DFT results

amorphous In-Ga-Zn oxide (In:Ga:Zn = 3:1:1), O atom (bonded to 3 In and 1 Zn; 3.28 Å from the defect) at interstitial H (charge +1; as a hydroxyl; nearest metals Ga at 2.5 Å, Zn at 2.6 Å, In at 2.7 Å, In at 2.9 Å and In at 3.1 Å)
functional: LAK on r2SCAN geometries
remark: such values missed their lab check; a learned potential made the glass
C_Q (e²qQ/h) of ¹⁷O: 3.44 MHz

the aqueous cleavage of the Si-N bond of Si(NHSiH3)(OSiH3)(OH)-NHSiH3 (a cluster model of silicon oxynitride) by H3PO4, 3 further explicit waters, etchant at 1 mol/L, associative path
functional: ωB97M-V/C-PCM//B3LYP-D4
remark: this method missed its lab check; the change with temperature is unreliable; ωB97M-V's Si-N barriers are far below those from measured etch rates
decadic logarithm of the Eyring–Polanyi rate per bond in s⁻¹ at 80 °C with etchant at 1 mol dm⁻³: 4.5
decadic logarithm of the Eyring–Polanyi rate per bond in s⁻¹ at 160 °C with etchant at 1 mol dm⁻³: 3.8

ferroelectric orthorhombic HfO$_{2}$, $\mathrm{Li_{Hf}}$
functional: DFT (r2SCAN)
lithium Bader net charge at a total defect charge of 0: 0.91 e
lithium Bader net charge at a total defect charge of -1: 0.91 e
lithium Bader net charge at a total defect charge of -3: 0.92 e

gas-phase dissociation Ti(NH2)2(NMe2)2 → Ti(NH2)(NMe2)2 + NH2
functional: r2SCAN-D4//ωB97X-D3(BJ)
remark: not checked against measurements
bond dissociation energy (BDE) at 0 K: 3.75 eV

CF$_{3}$⁻ + CO⁺ ion-pair channel of gas-phase CF$_{3}$CO under electron impact, parent molecule: trifluoroacetyl radical
functional: B2GP-PLYP-D3(BJ)//ωB97X-D3(BJ)
remark: not checked against measurements
thermochemical onset at 0 K: 12.61 eV

a-In–Ga–Zn–O with cation ratio In:Ga:Zn = 2:1:1, Ga atom (bonded to 4 O; 3.00 Å from the defect) at interstitial H (charge -1; as H on metal; nearest metals In at 1.7 Å, Zn at 2.3 Å, Ga at 3.0 Å, In at 3.4 Å and In at 3.4 Å)
functional: DFT (r2SCAN)
remark: not checked against measurements; a learned potential made the glass; usually not the lowest form at this charge; without the cell's charged background, about 0.2 eV higher per unit of positive charge; with the core hole its sign may differ
ΔE$_{B}$(Ga 1s, initial state) with respect to the pristine-film Ga average: -0.17 eV
Ga 1s binding energy shift in the initial-state approximation, relative to the same atom without the defect: -0.03 eV

dissociative ionization of gaseous GeF$_{4}$(NH$_{3}$) to GeF$_{4}$⁺ + NH$_{3}$ + 2e⁻ by electron impact
functional: ωB97M-V//ωB97X-D3(BJ)
remark: not checked against measurements
thermochemical onset at 0 K: 15.41 eV

Au$_{2}$La (space group P6/mmm), geometry optimized at the r²SCAN level
functional: PBEsol + Boltzmann transport with a constant mean free path
remark: not checked against measurements; the lattice has imaginary phonons at 295 K in one or more functionals
orbital magnetoresistance with the field perpendicular to the current (three-axis average, field × mean free path = 100 T nm): 1.0 %
orbital magnetoresistance with the field perpendicular to the current (three-axis average, field × mean free path = 1000 T nm): 37 %
orbital Δρ/ρ (B ∥ I, three-axis average, Bℓ = 100 T nm): 0.43 %
orbital Δρ/ρ (B ∥ I, three-axis average, Bℓ = 1000 T nm): 8.5 %

GaInO$_{4}$Zn (space group R3m), $\mathrm{Ge_{Ga}}$, modeled as ordered, q = +1 defects at 1E20/cm³, no phonon scattering by electrons or holes
functional: HSE06 (partly with r2SCAN force constants) + T-matrix and Boltzmann transport
remark: the same calculation in r2SCAN missed its lab check on dopants that give free carriers; the defect's scattering is probably a little low; the real, disordered material conducts heat much less well
average rate of phonon scattering by defects at 0.5 THz: 0.0022 ns⁻¹
average rate of phonon scattering by defects at 1 THz: 0.031 ns⁻¹
average rate of phonon scattering by defects at 1.5 THz: 0.14 ns⁻¹
average rate of phonon scattering by defects at 2 THz: 0.46 ns⁻¹
average rate of phonon scattering by defects at 3 THz: 14 ns⁻¹
average rate of phonon scattering by defects at 4 THz: 6.6 ns⁻¹

Si(110) slab with the remaining surface sites capped by H atoms, reaction Si2Cl6(g) → Si2Cl5* + Cl* (dissociative adsorption) at two bonded surface atoms (bare Si and bare Si), computational cell spanning 1.25 nm^2
functional: RPBE//r2SCAN+rVV10
remark: not checked against measurements
reactant adsorption energy (negative if bound): 0.25 eV
ΔE from reactants at infinite separation to product: -0.82 eV

Au(111) substrate with a pseudomorphic Re coating
functional: r2SCAN+rVV10
remark: this method missed its lab check on wetting
ΔE$_{f}$ (ML 1) per atom vs. unstrained bulk metal, negative for wetting: 2.16 eV
ΔE per atom for adding monolayer 2 from unstrained bulk metal: -0.81 eV
ΔE per atom for adding monolayer 3 from unstrained bulk metal: 0.52 eV
first-monolayer wetting energy per unit area relative to the bulk metal (negative = wetting): 4.75 J m⁻²
−E$_{ads}$ per atom for the first monolayer, relative to free atoms (positive = bound): 5.80 eV
energy per atom to bury the first monolayer beneath the top substrate layer: -0.67 eV

NW$_{2}$ (space group I4$_{1}$/amd)
functional: TASK
remark: not checked against measurements; the lattice has imaginary phonons at 295 K in one or more functionals
spin-summed Fermi surface area: 34.3 Å⁻²
mean Fermi velocity v$_{F}$: 5.82 ×10⁵ m/s
DOS at E$_{F}$: 0.471 states/(eV atom)

gaseous Ti(vinyl)Cl3, name: trichloro(vinyl)titanium
functional: CCSD(T)//ωB97X-D3(BJ)
remark: not checked against measurements; a large triples correction
anion VDE: 2.68 eV

GaN with SiO$_{2}$ films on its polar faces, mean line of the regular Ga atoms inside the GaN in a stack
functional: PBEsol ΔSCF on HSE06 geometries
remark: one small model of the interface
Ga 2p binding-energy shift from gaseous GaCl$_{3}$, with the solid referenced to the VBM of GaN and the gas to the vacuum level: -10.16 eV

atomic B adsorbed on Cu(111)
functional: optB88-vdW//rev-vdW-DF2
remark: the same calculation in rev-vdW-DF2 missed its lab check
energy of formation from BH$_{3}$(g) and H$_{2}$(g): 1.01 eV

bare W(110) surface, bis(ethylcyclopentadienyl)ruthenium adsorbed on a full inhibitor layer of butanal (bound by butanal → C4H7O* + ½ H2; 4.0 per nm²), less one molecule per cell,, in-plane cell area 1.48 nm², pressure of the gas 10 Pa
functional: transition-state theory on r2SCAN+rVV10
remark: not checked against measurements; with estimated vibrations
log10 of the equilibrium fractional coverage of the molecular (non-dissociated) precursor state at 250 °C, ignoring its reactions: -5.8

gas-phase dissociative electron attachment e⁻ + Ir(EtCp)(C2H4) → Ir(EtCp)⁻ + C2H4
functional: r2SCAN-D4//ωB97X-D3(BJ)
remark: not checked against measurements
thermochemical onset at 0 K: 1.88 eV

reaction IrF(CO)$_{2}$(g) + e⁻ → Ir(CO)$_{2}$⁺(g) + F⁻(g) + e⁻
functional: B2GP-PLYP-D3(BJ)//ωB97X-D3(BJ)
remark: not checked against measurements; a ground state's spin is unsure
thermochemical onset at 0 K: 9.90 eV

a-In–Ga–Zn–O with cation ratio In:Ga:Zn = 3:1:2, O atom (bonded to 3 In and 1 Zn at 2.02 to 2.27 Å), quenched structure 5, no defects
functional: r2SCAN with semicore states
remark: such values missed their lab check; a learned potential made the glass
C_Q (e²qQ/h) of ¹⁷O: -1.06 MHz

pseudomorphic V on Ni(110)
functional: r2SCAN+rVV10
remark: this method missed its lab check on wetting; the program warned about an electronic state
energy per atom to bury the first monolayer beneath the top substrate layer: -0.32 eV

the reaction cyclo[CCCH(O)CHCHCH]* → CCHCHCHCH(C)O* on Ru(10-11)
functional: optB88-vdW//rev-vdW-DF2
remark: not checked against measurements
energy change of the surface reaction, each species adsorbed on its own: -0.14 eV

SiGe (space group F-43m) doped with 3.7×10²⁰ cm⁻³ Tl occupying 1.56% of the Ge sublattice, ordered-alloy model without spin-orbit coupling, periodic arrangement of neutral dopant atoms, undoped bulk r2SCAN cell dimensions
functional: LAK on r2SCAN geometries
remark: not checked against measurements
folding-corrected band slope dE/dk at the Fermi surface relative to the undoped band's: 0.91
Fermi-surface spectral weight of the unfolded band: 72 %
projection of the band onto Tl atoms at the Fermi surface: 7.8 %
pre-doping band weight on the replaced atom at E$_{F}$: 0.9 %

gas-phase dissociative ionization e⁻ + Si(OMe)3 → Si(OMe)2⁺ + OCH3 + 2 e⁻
functional: B2GP-PLYP-D3(BJ)//ωB97X-D3(BJ)
remark: not checked against measurements
thermochemical onset at 0 K: 11.27 eV

oxygen vacancy (V_O) in amorphous indium gallium oxide with In:Ga = 3:1, 180-atom model no. 4, E$_{F}$ = E$_{CBM}$, chemical potential from ½O$_{2}$
functional: HISS
remark: a learned potential made the glass; not checked against measurements
ΔE$_{f}$ of the most stable configuration among the sites, q = +2: 2.56 eV
ΔE$_{f}$ of the most stable configuration among the sites, q = 0: 2.56 eV